First-principles data

According to r2SCAN+rVV10, C₁₄H₁₂Cl₂OS (P1, No. 1) has an energy of formation of -0.08 eV per atom.